Simulation summary

Task: estimate the revTPSS result for CoNiTa (space group Imma) (remark: doubtful: the cell and its end members may not have kept one structure).
Answer: energy of mixing from TaCo2 and TaNi2 in the Fd-3m structure -8.738 meV/atom

Q: What does EAM (force field) give for Co3NiTa2 (space group R-3m) (remark: doubtful: the cell and its end members may not have kept one structure)?
A: The energy of mixing from TaCo2 and TaNi2 in the Fd-3m structure is 0.635 meV/atom.